We ran PW6B95-D3(BJ)//ωB97X-D3(BJ) on the reactant complex of the gas-phase protolysis Sn(NH2)3Cl + NH3 → Sn(NH2)4 + HCl (singlet) (remark: not checked against measurements) and found that its enthalpy at 298 K relative to the separated reactants is -24.2 kJ/mol.

We ran HSE06-D3(BJ)//r2SCAN+rVV10 with a ωB97M-V cluster correction on the etch step (*O)2SiF2 + CF3(g) → (*O)SiF2(CF3) + *O• (CF3• breaking the Si-O back bond, from the Si side) on a-SiO<sub>2</sub> with F at an areal density of 4.1 × 10¹⁴ cm⁻² (site starting with two Si–F bonds (1.56, 1.58 Å) and two Si–O bonds (1.60, 1.61 Å) on one Si, rupture of the 1.61 Å bond, 1.45 nm² per cell) (remark: not checked against measurements; one patch of a glass that a learned potential made; one site of one small amorphous model; the surface is metastable, as it has a lower form) and found that its adsorption energy before reaction (negative if bound) is -0.22 eV.

When an O atom (bonded to 2 Ga and 1 Zn; 3.68 Å from the defect) at interstitial H (charge -1; as a hydroxyl; nearest metals Ga at 2.5 Å, Zn at 2.6 Å, Ga at 2.7 Å, Zn at 2.7 Å and Zn at 2.9 Å) in amorphous Ga-Zn mixed oxide with a molar Ga-to-Zn ratio of 2:1 is calculated with LAK on r2SCAN geometries (remark: such values missed their lab check; a learned potential made the glass; metals trap two of the electrons; includes a lasting rearrangement of the glass; the sign means little, as η is near 1), the quadrupole coupling C_Q of ¹⁷O is 3.22 MHz.

We ran harmonic transition-state theory on rev-vdW-DF2 on ScBr<sub>3</sub>(ad) → ScBr<sub>2</sub>(ad) + Br(ad) on Al/Sc-terminated Al<sub>3</sub>Sc(111) precovered with C<sub>2</sub>H<sub>5</sub> at 5.2 × 10¹⁴ cm⁻² (slab area 1.16 × 10⁻¹⁴ cm² per cell) (remark: this method missed its lab check on clean surfaces' barriers; the layer rearranges into a higher form than its reference, and a lower one may exist; getting through the layer probably has a higher barrier; may be too fast, as any rise to the separated fragments isn't counted) and found that its log10 of the forward rate constant in s⁻¹ (200 °C) is 2.8, its log10 of the forward rate constant in s⁻¹ (300 °C) is 4.4, its log10 of the forward rate constant in s⁻¹ (400 °C) is 5.6 and its log10 of the reaction probability per collision from the gas (300 °C, if the layer doesn't block it) is -1.7.

We ran rev-vdW-DF2 on Al(C<sub>2</sub>H<sub>5</sub>)<sub>2</sub>F* on Al-terminated NiAl(100) (remark: some starts fell apart, so it may be short-lived) and found that its zero-point energy change on adsorption is 0 eV, its net Bader charge on the adsorbate is -0.98 e, its work function change on adsorption (one adsorbate per 1.0 nm²) is -0.21 eV and its highest harmonic wavenumber of the adsorbate is 3005 cm-1.

We ran ωB97X-V on gaseous Ru(Me-amd)(SiHCl2)(CO)2 (Me-amd: N,N'-dimethylacetamidinate) and found that its dipole moment is 4.91 D.

When the sublimation 1/2 Hf2(thd)2(OiPr)6(s) → HfC20H40O5(g) (molecular crystal, space group P-1, 1 formula unit per primitive cell, disorder removed by choosing one ordered configuration) is calculated with PBE0-D4//rev-vdW-DF2 (remark: the same calculation in rev-vdW-DF2 missed its lab check on differences between like compounds), the static sublimation energy (no vibrations) is 170.9 kJ/mol and the sublimation enthalpy at 298 K is 167.2 kJ/mol.

We ran HSE06 on r2SCAN geometries on InGaZnO4 (R3m) with Ce on 11.1% of the In sites (1.4×10²¹ cm⁻³) (crystal with Ga and Zn in separate layers, periodic array of neutral dopants, at the undoped r2SCAN lattice, no spin-orbit coupling) (remark: not checked against measurements) and found that its band velocity relative to the undoped band's (corrected for the array's band folding, conduction band, at the level that one electron per dopant would reach) is 1, its spectral weight kept by the unfolded band (conduction band, at the level that one electron per dopant would reach) is 95 %, its share of the band on Ce (conduction band, at the level that one electron per dopant would reach) is 0.5 % and its share of the band on the replaced atom before doping (conduction band, at the level that one electron per dopant would reach) is 2.9 %.

When the reaction SnH2* → Sn* + H2(g) (elimination from an adsorbed fragment; the group's H leaves with one of its own H atoms) bridging neighbouring atoms of two dimers in one row (Ge and Ge) on Ge(001) 2×1 surface without co-adsorbates (slab model with a 2.56 nm² lateral cell) is calculated with r2SCAN+rVV10 (remark: the surface rearranged as it relaxed), the H-H distance at the transition state (a bond that the reaction forms) is 1.12 Å, the Sn-H distance at the transition state (a bond that the reaction breaks, shorter of two) is 1.90 Å, the Sn-H distance at the transition state (a bond that the reaction breaks, longer of two) is 2.04 Å and the lower bound on the transition state's imaginary frequency is 1113 cm-1.

We ran DFT-PBEsol on a superlattice built from repeated rutile TiO<sub>2</sub>/HfO<sub>2</sub> (101) bilayers (cation planes per layer: 1/3, stress: zero, SG Pc) (remark: not checked against measurements) and found that its lowest zone-center optical phonon (48-atom cell, no LO-TO splitting) is 73 cm-1 and its highest zone-center optical phonon (48-atom cell, no LO-TO splitting) is 803 cm-1.

When an O atom (bonded to C; one of 2 alike) of intact adsorbed CoCp(CO)2 on clean (010) face of orthorhombic NiSi (Pnma, shortest axis b) (adsorbate coverage of 0.89 per nm²) is calculated with r2SCAN ΔSCF on r2SCAN+rVV10 geometries (remark: not checked against measurements; the thin slab distorts; the surface is metastable, as it has a lower form; partly dissociated, with a bond stretched by over 18%), the core-level O 1s binding-energy shift (relative to O bonded to C in gaseous CoCp(CO)2, after adding the adsorbate-free surface's work function) is -2.53 eV and the initial-state part of the O 1s shift (relative to O bonded to C in gaseous CoCp(CO)2, after adding the adsorbate-free surface's work function) is 0.15 eV.

When a surface O atom (bonded to 2 Hf, and to B of the adsorbate; 0.2 Å below the adsorbate-free surface's top heavy atom) beside reacted B2H6 (rearranged) on fluorinated monoclinic HfO2(001), with 7.6 bridging F per nm² (coverage 0.95 per nm²) is calculated with r2SCAN+rVV10 (remark: one of several forms of this termination; the surface is metastable, as it has a lower form; other products may be lower), the shortest bond length O-Hf is 2.03 Å, the longest bond length O-Hf is 2.06 Å and the bond length O-B (to the adsorbate) is 1.48 Å.

When B<sub>C</sub>–Al<sub>Si</sub> in 3C-silicon carbide (energetically preferred configuration in each charge state) is calculated with DFT-r2SCAN (remark: the pair may not be bound; not checked against measurements), the transition level above valence band (-1/-2) is 1.70 eV, the pressure coefficient of the transition level's height above the valence band (-1/-2) is 4 meV/GPa and the pressure coefficient of the transition level's depth below the conduction band (-1/-2) is -7 meV/GPa.

When interstitial H near the interface of pseudomorphic In0.5Ga0.5P on GaAs(001) (4.2 Å into the GaAs from interface 1, bonded to 1 As + 1 Ga at charge +1, bonded to 1 Ga at charge -1, Fermi level at the VBM of GaAs, against H2 molecules) is calculated with DFT-r2SCAN (remark: one site in one model; its depth differs with its charge; not checked against measurements), the formation energy (charge -1) is 2.18 eV.

We ran rev-vdW-DF2 on an ordered monolayer of the phosphonic acid C12H27O3P (R-PO(OH)2 → RPO3* + H2, R = dodecyl) on bare Ag(111) (4.63 molecules per nm², 1 per cell) (remark: this kind of calculation missed its lab check; such changes were mostly too negative) and found that its change in work function on coating is 0.45 eV.

We ran LAK with a full core hole on r2SCAN geometries on the O atom (of those within 4 Å) whose 1s level changes most at an O vacancy (charge +2) in amorphous In-Ga-Zn-O (In:Ga:Zn = 1:3:2) (remark: such values missed their lab check; a learned potential made the glass; some sites include a lasting rearrangement of the glass) and found that its onset of the O K-edge absorption (where the cross-section reaches 0.25 Mb, with 1 eV broadening, calibrated to ZnO's measured peak, mean over the 5 sites where it's bonded to 1 In and 2 Ga) is 531.98 eV, its onset of the O K-edge absorption (where the cross-section reaches 0.25 Mb, with 1 eV broadening, calibrated to ZnO's measured peak, mean over the 6 sites where it's bonded to 1 In, 2 Ga and 1 Zn) is 532.29 eV, its onset of the O K-edge absorption (where the cross-section reaches 0.25 Mb, with 1 eV broadening, calibrated to ZnO's measured peak, mean over the 3 sites where it's bonded to 1 In, 1 Ga and 1 Zn) is 531.58 eV, its onset of the O K-edge absorption (where the cross-section reaches 0.25 Mb, with 1 eV broadening, calibrated to ZnO's measured peak, mean over the 3 sites where it's bonded to 1 In, 1 Ga and 2 Zn) is 532.19 eV, its centroid of the O K-edge absorption (over 528 to 548 eV, with 1 eV broadening, calibrated to ZnO's measured peak, mean over 33 sites) is 538.51 eV and its centroid of the O K-edge absorption (over 528 to 548 eV, with 1 eV broadening, calibrated to ZnO's measured peak, lowest of 33 sites) is 538.08 eV.

When the reaction InMe3 → InMe2* + Me* (dissociative adsorption) on pristine RuO<sub>2</sub>(110) surface (slab model with a 1.18 nm² lateral cell) is calculated with r2SCAN+rVV10 (remark: not checked against measurements; r2SCAN+rVV10's magnetism here may be an artefact), the reaction energy (from the separated reactants to the product) is -2.60 eV and the reaction energy (from the separated reactants to the product, at the best site found) is -3.19 eV.

When a vanadium interstitial defect in hexagonal germania (lowest-energy structure on the migration pathway) is calculated with DFT-PBEsol (remark: a rival form or path lies close; the supercell may bias an open shell's anisotropy; not checked against measurements), the lowest principal value of the elastic dipole (positive if it expands the crystal) (charge +2, Fermi level at the valence band top) is 0.4 eV, the middle principal value of the elastic dipole (positive if it expands the crystal) (charge +2, Fermi level at the valence band top) is 2.1 eV and the highest principal value of the elastic dipole (positive if it expands the crystal) (charge +2, Fermi level at the valence band top) is 5.5 eV.

When Rh(acac)(CO)<sub>2</sub>* → Rh(CH<sub>3</sub>C(O)CHC(CH<sub>2</sub>)O)(CO)<sub>2</sub>* + H* on Rh(111) with 3.8 preadsorbed CO per nm² (1.57 nm² cell, acac: acetylacetonate) is calculated with harmonic transition-state theory on optB88-vdW//rev-vdW-DF2 (remark: the same calculation in rev-vdW-DF2 missed its lab check on clean surfaces' barriers; may be too fast, as any rise to the separated fragments isn't counted), the log10 of the forward rate constant in s⁻¹ (200 °C) is 8.0, the log10 of the forward rate constant in s⁻¹ (300 °C) is 8.8, the log10 of the forward rate constant in s⁻¹ (400 °C) is 9.4 and the log10 of the reaction probability per collision from the gas (300 °C, if the layer doesn't block it) is 0.0.

When gaseous SbI (name: antimony monoiodide) is calculated with binary-encounter-Bethe (BEB) theory on G0W0 levels//ωB97X-D3(BJ) (remark: not checked against measurements), the total electron-impact ionization cross section at 10 eV is 0.583 Å², the total electron-impact ionization cross section at 12 eV is 2.05 Å², the total electron-impact ionization cross section at 15 eV is 4.34 Å², the total electron-impact ionization cross section at 20 eV is 7.12 Å², the total electron-impact ionization cross section at 30 eV is 10.0 Å² and the total electron-impact ionization cross section at 50 eV is 11.1 Å².

We ran r2SCAN ΔSCF on r2SCAN+rVV10 geometries on an O atom (in AlClHO; bonded to H and Al; accepting an H bond from O) of the adsorbed product of the step O-AlCl2* + H2O → O-AlCl(OH)* + HCl (earlier: AlCl3 monomer binds at O-H and loses Cl as HCl) on (0001)-oriented hexagonal La<sub>2</sub>O<sub>3</sub> with a hydroxylated surface carrying 10.0 OH sites per nm² (adsorbate coverage of 0.83 per nm²) (remark: not checked against measurements; one of several forms of this termination; the surface is metastable, as it has a lower form; the product may have lower forms) and found that its initial-state part of the O 1s shift (relative to O bonded to 2 H in gaseous H2O) is -1.94 eV.

We ran DFT-HSE06 on Cd on Ga's site next to Ge on Ga's site in wurtzite GaN (space group P63mc) (charge +1, spin 1/2, about C1 symmetry, nucleus: N with 3 Ga at 1.94 to 1.95 Å and 1 Cd at 2.27 Å, with the most spin) and found that its net p spin on the atom (in its PAW sphere) is 0.382 electrons.

When La on Zr's site next to Sc on Zr's site in monoclinic ZrO2 (space group P21/c) (charge -1, spin 1/2, about C1 symmetry, nucleus: La with 7 O at 2.25 to 2.48 Å, part of the defect, 2.37 Å from the atom with the most spin) is calculated with PBEsol on HSE06 geometries (remark: this charge is never the stable one), the net spin on the atom (in its Voronoi cell) is 0.026 electrons.

When Te<sub>Si</sub>–Te<sub>Si</sub> in silicon (Si) (charge +1, spin 1/2, about C3v symmetry, nucleus: Si with 4 Si at 2.34 to 2.36 Å, 5.75 Å from the atom with the most spin, mean of 3 alike) is calculated with DD-PBE0 on HSE06 geometries (remark: probably depends on the cell's size), the net spin on the atom (in its Voronoi cell) is 0.005 electrons.